* SrY(BO3)2 (space group R-3): DFT (r2SCAN) absorption of a small sphere in water (400 to 700 nm) 3.0 μm²/μm³, absorption of a small sphere in water (700 to 1350 nm) 11 μm²/μm³
* TiNb2Ir3 (space group Cmmm): DFT (r2SCAN) absorption of a small sphere in water (400 to 700 nm) 7.6 μm²/μm³, absorption of a small sphere in water (700 to 1350 nm) 5.7 μm²/μm³
* HfCu2P2 (space group P-3m1): DFT (r2SCAN) absorption of a small sphere in water (400 to 700 nm) 10 μm²/μm³, absorption of a small sphere in water (700 to 1350 nm) 5.1 μm²/μm³
* Sr3Ir2In3 (space group Cmcm): DFT (r2SCAN) absorption of a small sphere in water (400 to 700 nm) 22 μm²/μm³, absorption of a small sphere in water (700 to 1350 nm) 7.7 μm²/μm³
* YbAuSi (space group Imm2): DFT (r2SCAN) absorption of a small sphere in water (400 to 700 nm) 14 μm²/μm³, absorption of a small sphere in water (700 to 1350 nm) 7.5 μm²/μm³
* Ba2Al2Ge2P (space group C2/m): DFT (r2SCAN) absorption of a small sphere in water (400 to 700 nm) 11 μm²/μm³, absorption of a small sphere in water (700 to 1350 nm) 6.5 μm²/μm³
* Y6InAl (space group P4/mmm): DFT (r2SCAN) absorption of a small sphere in water (400 to 700 nm) 26 μm²/μm³, absorption of a small sphere in water (700 to 1350 nm) 4.1 μm²/μm³
* Li4CuZnGa2 (space group P-4m2): DFT (r2SCAN) absorption of a small sphere in water (400 to 700 nm) 41 μm²/μm³, absorption of a small sphere in water (700 to 1350 nm) 1.2 μm²/μm³
* Cu6TiNbTe8 (space group P-4m2): r2SCAN+rVV10 absorption of a small sphere in water (400 to 700 nm) 11 μm²/μm³, absorption of a small sphere in water (700 to 1350 nm) 1.2 μm²/μm³
* Ba3CuAu3 (space group Imm2): DFT (r2SCAN) absorption of a small sphere in water (400 to 700 nm) 31 μm²/μm³, absorption of a small sphere in water (700 to 1350 nm) 8.2 μm²/μm³
* LaYAu4 (space group P4/mmm): DFT (r2SCAN) absorption of a small sphere in water (400 to 700 nm) 19 μm²/μm³, absorption of a small sphere in water (700 to 1350 nm) 6.9 μm²/μm³
* Ba3Pd3Ga8 (space group Immm): DFT (r2SCAN) absorption of a small sphere in water (400 to 700 nm) 17 μm²/μm³, absorption of a small sphere in water (700 to 1350 nm) 5.2 μm²/μm³
* InAs3 (space group R-3m): DFT (r2SCAN) absorption of a small sphere in water (400 to 700 nm) 8.5 μm²/μm³, absorption of a small sphere in water (700 to 1350 nm) 2.0 μm²/μm³
* Ba2Ag5Al4Ge (space group Amm2): DFT (r2SCAN) absorption of a small sphere in water (400 to 700 nm) 13 μm²/μm³, absorption of a small sphere in water (700 to 1350 nm) 4.6 μm²/μm³
* RhPtZn2 (space group Fm-3m): DFT (r2SCAN) absorption of a small sphere in water (400 to 700 nm) 17 μm²/μm³, absorption of a small sphere in water (700 to 1350 nm) 6.4 μm²/μm³
* Ti6PdC4 (space group Cmcm): DFT (r2SCAN) absorption of a small sphere in water (400 to 700 nm) 13 μm²/μm³, absorption of a small sphere in water (700 to 1350 nm) 6.3 μm²/μm³